First-principles data

bare Mo(110), surface Mo atom (bonded to H and 10 Mo, and to C of the adsorbate; level with the adsorbate-free surface's top heavy atom; one of 2 alike) beside intact adsorbed MgCp2, coverage 0.89 per nm² by r2SCAN+rVV10 (remark: partly dissociated, with a bond stretched by over 18%) → Mo–H bond length 2.02 angstrom, shortest Mo–Mo bond 2.61 angstrom, max. Mo-Mo bond distance 3.19 angstrom, d(Mo–C_ads) 2.34 angstrom